Simulation summary

r²SCAN+rVV10 predicts that a dilute P solute in SrCuBi (space group P63/mmc) (remark: it replaces Bi; with a chemical potential of -0.19 eV for the replaced atom) has a ΔH$_{sol}$ (elemental solute reference) of -0.83 eV.